Computed values

With DFT-HSE06, we obtain for orthorhombic InNaK₂Sb₂ [No. 64] a ΔEf of -0.6 eV atom⁻¹.
With optB86b-vdW, we obtain for monoclinic ordered Zr₀.₅Ti₀.₅Te₂ [No. 10] a ΔEf of -0.8 eV atom⁻¹.
Calculations on KC3O4N3 [C2/c] with r²SCAN+rVV10 yield a ΔEf of -0.6 eV atom⁻¹.
Calculations on orthorhombic CuPbO₂ [No. 74] with DFT-r2SCAN yield a ΔEf of -1.0 eV atom⁻¹.
With DFT-r2SCAN, we obtain for triclinic Ga₃AgMg₆ [No. 2] (NSP calculation) a ΔEf of -0.1 eV atom⁻¹.
With DFT-r2SCAN, we obtain for tetragonal Hf₄CN [No. 109] (NSP calculation) a ΔEf of -1.0 eV atom⁻¹.
Calculations on tetragonal PdNiGe [No. 129] with DFT-r2SCAN yield a ΔEf of -0.4 eV atom⁻¹.
With DFT-r2SCAN, we obtain for monoclinic SnRu₃Co [No. 8] a ΔEf of 0.2 eV atom⁻¹.